{"formula": "LaRhGa4Ge2", "sg": "P4/mmm, no. 123", "xc": "r2SCAN", "elastic constant (C11) [GPa]": 127, "elastic constant (C12) [GPa]": 80.4, "elastic constant (C13) [GPa]": 74.0, "elastic constant (C33) [GPa]": 134, "elastic constant (C44) [GPa]": 42.0, "elastic constant (C66) [GPa]": 22.3}
{"formula": "CaNiAlSi2", "sg": "I-4m2, no. 119", "xc": "r2SCAN", "elastic constant (C11) [GPa]": 178, "elastic constant (C12) [GPa]": 51.6, "elastic constant (C13) [GPa]": 60.3, "elastic constant (C33) [GPa]": 223, "elastic constant (C44) [GPa]": 74.7, "elastic constant (C66) [GPa]": 49.4}